Calculated properties

| Crystal | Symmetry | System | Method | Result |
|---|---|---|---|---|
| face-centered cubic Ag | - | +3% biaxial strain in the (111) plane | LAK | bulk resistivity × MFP, basal plane 9.374 10⁻¹⁶ Ω m²; (ρλ)_c 9.244 10⁻¹⁶ Ω m²; average in-plane normal stress (+ tensile, − compressive) 2.959 GPa |
| tetragonal Ni<sub>2</sub>ZrZn | P4/mmm, No. 123 | on the lattice of MgZrNi2 | PBEsol | bulk resistivity × MFP, basal plane 9.274 10⁻¹⁶ Ω m²; (ρλ)_c 10.33 10⁻¹⁶ Ω m² |
| tetragonal Cu<sub>4</sub>W | I4/mmm, No. 139 | - | PBEsol | bulk resistivity × MFP, basal plane 7.568 10⁻¹⁶ Ω m²; (ρλ)_c 17.71 10⁻¹⁶ Ω m²; Poisson's ratio (Hill) 0.333; longitudinal sound velocity v<sub>l</sub> (polycrystalline) 4.976 km/s; polycrystalline transverse sound velocity 2.492 km/s; Θ<sub>D</sub> (elastic) 360.9 K |
| tetragonal ZnInMg<sub>2</sub>Sr | I4mm, No. 107 | - | PBEsol | bulk resistivity × MFP, basal plane 10.13 10⁻¹⁶ Ω m²; (ρλ)_c 12.19 10⁻¹⁶ Ω m²; Poisson's ratio (Hill) 0.348 |
| rhombohedral ZnRh<sub>3</sub>Sr<sub>2</sub> | R-3m, No. 166 | - | PBEsol | bulk resistivity × MFP, basal plane 16.08 10⁻¹⁶ Ω m²; (ρλ)_c 48.32 10⁻¹⁶ Ω m²; Poisson's ratio (Hill) 0.336; longitudinal sound velocity v<sub>l</sub> (polycrystalline) 4.350 km/s; polycrystalline transverse sound velocity 2.160 km/s; Θ<sub>D</sub> (elastic) 272.6 K |
| LaIrGe | P-6m2 | - | r²SCAN | bulk resistivity × MFP, basal plane 12.02 10⁻¹⁶ Ω m²; (ρλ)_c 14.13 10⁻¹⁶ Ω m² |
| hexagonal Zr<sub>3</sub>Al | P-6m2, No. 187 | on the lattice of MgZr3 | r²SCAN | bulk resistivity × MFP, basal plane 12.64 10⁻¹⁶ Ω m²; (ρλ)_c 16.48 10⁻¹⁶ Ω m² |
| BaLaAg2Sb2 | P-3m1 | - | PBEsol | bulk resistivity × MFP, basal plane 21.75 10⁻¹⁶ Ω m²; Poisson's ratio (Hill) 0.280; longitudinal sound velocity v<sub>l</sub> (polycrystalline) 3.601 km/s; polycrystalline transverse sound velocity 1.990 km/s; Θ<sub>D</sub> (elastic) 217.0 K |
| tetragonal Cu<sub>3</sub>Si | I4/mmm, No. 139 | - | PBEsol | bulk resistivity × MFP, basal plane 8.856 10⁻¹⁶ Ω m²; (ρλ)_c 10.77 10⁻¹⁶ Ω m² |
| alpha-Al | - | -2.4% uniaxial strain along [111] | PBEsol | bulk resistivity × MFP, basal plane 4.817 10⁻¹⁶ Ω m²; (ρλ)_c 5.245 10⁻¹⁶ Ω m² |
| rhombohedral RuIr | R-3m, No. 166 | - | PBEsol | bulk resistivity × MFP, basal plane 3.864 10⁻¹⁶ Ω m²; (ρλ)_c 4.349 10⁻¹⁶ Ω m² |
| face-centered cubic Ir | - | +1.6% biaxial strain in the (111) plane | r²SCAN | bulk resistivity × MFP, basal plane 3.720 10⁻¹⁶ Ω m²; (ρλ)_c 3.914 10⁻¹⁶ Ω m²; E<sub>strained</sub> − E<sub>unstrained</sub> 17.43 meV per atom; average in-plane normal stress (+ tensile, − compressive) 11.84 GPa |
| PdAu | P-3m1 | - | PBEsol | bulk resistivity × MFP, basal plane 7.338 10⁻¹⁶ Ω m²; (ρλ)_c 14.27 10⁻¹⁶ Ω m² |
| rhombohedral ZnCuPtBa | R3m, No. 160 | - | PBEsol | bulk resistivity × MFP, basal plane 15.49 10⁻¹⁶ Ω m²; (ρλ)_c 35.39 10⁻¹⁶ Ω m²; Poisson's ratio (Hill) 0.324; longitudinal sound velocity v<sub>l</sub> (polycrystalline) 3.337 km/s; polycrystalline transverse sound velocity 1.702 km/s; Θ<sub>D</sub> (elastic) 201.7 K |
| WNb2Mo3 | P4/mmm | - | PBEsol | bulk resistivity × MFP, basal plane 7.123 10⁻¹⁶ Ω m²; (ρλ)_c 8.379 10⁻¹⁶ Ω m²; Poisson's ratio (Hill) 0.318; longitudinal sound velocity v<sub>l</sub> (polycrystalline) 5.886 km/s; polycrystalline transverse sound velocity 3.044 km/s; Θ<sub>D</sub> (elastic) 402.3 K |
| tetragonal Ga<sub>2</sub>IrRuY | I-4m2, No. 119 | - | PBEsol | bulk resistivity × MFP, basal plane 22.13 10⁻¹⁶ Ω m²; (ρλ)_c 40.10 10⁻¹⁶ Ω m²; Poisson's ratio (Hill) 0.393; longitudinal sound velocity v<sub>l</sub> (polycrystalline) 4.292 km/s; polycrystalline transverse sound velocity 1.800 km/s; Θ<sub>D</sub> (elastic) 233.5 K |